Calculated properties

Q: What does transition-state theory on optB88-vdW//r²SCAN+rVV10 give for the reaction O-H* + Hf(NMe2)4 → O-Hf(NMe2)3* + HNMe2 (Hf(NMe2)4 = tetrakis(dimethylamido)hafnium) at a full inhibitor layer of pivalic acid (bound by tBuCOOH + OH* → C5H9O2* + H2O; 2.8 per nm²), less one molecule per cell, on amorphous SiO2 film surface with an areal OH density of 4.1/nm² (surface cell area 1.45 nm², p = 10 Pa) (remark: not checked against measurements; from a constrained structure, not a true saddle; one patch of a glass that a learned potential made; the slab has a lower form; the true top may be higher; with estimated vibrations)?
A: The Arrhenius activation energy of the reaction from the adsorbed state (250 °C) is 0.43 eV, the log10 of the rate constant of the reaction from the adsorbed state in s⁻¹ (250 °C) is 5.8, the log10 of the reverse rate constant in s⁻¹ (250 °C) is -0.4 and the log10 of the reaction probability per collision (250 °C) is -1.7.

Q: What does optB88-vdW//rev-vdW-DF2 give for CHNH2* → NH2* + CH* on Ni/Si-terminated NiSi(111) (remark: the same calculation in rev-vdW-DF2 missed its lab check)?
A: The activation barrier from the adsorbed reactant is 0.63 eV.

Task: estimate the RPBE//rev-vdW-DF2 result for the reaction Al(C2H5)Br* → Al(C2H5)* + Br* on Al/Sc-terminated Al3Sc(111) (remark: this method puts whole depositions too far uphill).
Answer: reaction energy (each species adsorbed separately) -0.02 eV

Task: estimate the HSE06 hybrid DFT result for the •C≡Si3 defect near the interface of SiO2 on polar-face 4H-SiC in model 4 (1.0 Å into the 4H-SiC from its (000-1) carbon-face interface with SiO2 (interface 2)) (remark: one site in one model).
Answer: net spin moment (charge state -1) 0.00 μB, length of the C atom's shortest bond, to Si (charge state -1) 1.785 Å and intrinsic atomic orbital (IAO) charge of the C atom (charge state -1) -1.20 e

Task: estimate the r2SCAN meta-GGA result for clean, flat fcc Cu(100) surface ((1×1) slab) (remark: not checked against measurements).
Answer: fraction of electrons reflected into another band 0.00

Task: estimate the r2SCAN meta-GGA result for an O atom (bonded to 1 In, 1 Ga and 1 Zn; 2.69 Å from the defect) at interstitial H (charge +1; as a hydroxyl; nearest metals Ga at 2.4 Å, Zn at 2.5 Å, Zn at 2.6 Å, Zn at 2.8 Å and Ga at 2.9 Å) in amorphous oxide with a metal composition of In:Ga:Zn = 1:1:2 (remark: such values missed their lab check; a learned potential made the glass; the sign means little, as η is near 1).
Answer: quadrupole coupling C_Q of ¹⁷O 3.65 MHz and field-gradient asymmetry η 0.98

Q: What does ωB97M-V/SMD//B3LYP-D4 with no outer waters give for the aqueous conversion of [In(C5H7NO4)(H2O)3]⁺ (distorted octahedral, singlet, ligand bound by 1 amine N and 2 carboxyl O) to [In(C5H7NO4)(H2O)4]⁺ (pentagonal bipyramidal, singlet, ligand bound by 1 amine N and 2 carboxyl O) (balanced by liquid water; ligand, in any protonation state: L-glutamate) (remark: not checked against measurements)?
A: The standard Gibbs energy change at 25 °C is 22.7 kJ/mol.

Task: estimate the PBE0-D3(BJ)//ωB97X-D3(BJ) result for the gas-phase dissociation AsH2(NEt2) → AsH2 + NEt2 (remark: not checked against measurements).
Answer: bond dissociation energy at 0 K 2.11 eV

Task: estimate the r²SCAN ΔSCF result for an O atom (bonded to 4 Al at 1.79 to 2.16 Å; 3.9 Å into the amorphous Al2O3 from the electrode's outer plane) in a stack of TiN(001)/a-Al2O3/TiN(001) (+5.2 O/nm²) (remark: atoms' shifts narrowly missed their lab check; one small model of the interface; the stack has a lower, rebuilt form; the shift's zero is unsure by a few tenths of an eV).
Answer: core-level O 1s binding-energy shift (relative to the mean line 3 to 5.5 Å from the metal in the amorphous Al2O3) 1.02 eV

Task: estimate the r²SCAN+rVV10 result for the reaction O-H* + Hf(NEtMe)4 → O-Hf(NEtMe)3* + HNEtMe (Hf(NEtMe)4 = tetrakis(ethylmethylamido)hafnium) at a full inhibitor layer of acetylacetone (enol) (bound by Hacac + OH* → C5H7O2* + H2O; 3.3 per nm²) on amorphous HfO2 with 6.7 OH per nm² (1.19 nm² cell) (remark: not checked against measurements; a surface atom is drawn up, over an unknown barrier; an unconfirmed saddle; crowded by its periodic images; one patch of a glass that a learned potential made).
Answer: activation barrier (from the adsorbed state) 1.98 eV

Q: What does HSE06 hybrid DFT give for the complex formed by a vacant C site and N substituting for C in 3C-SiC (3C polytype, charge 0, spin 1/2, about Cs symmetry, nucleus: Si with 3 C at 1.87 to 1.92 Å and 1 Si at 2.64 Å, with the most spin, mean of 2 alike) (remark: the isotropic part lacks core polarization)?
A: The principal ²⁹Si hyperfine value (smallest in size) is -192 MHz, the principal ²⁹Si hyperfine value (middle in size) is -195 MHz and the principal ²⁹Si hyperfine value (largest in size) is -282 MHz.

Q: What does r2SCAN meta-GGA give for Cu-terminated θ-CuAl2(211) with a flat, clean surface (cut with its top layer 0.21 Å above the next (Al) layer, primitive surface cell) (remark: not checked against measurements)?
A: The fraction of electrons reflected into another band is 0.37.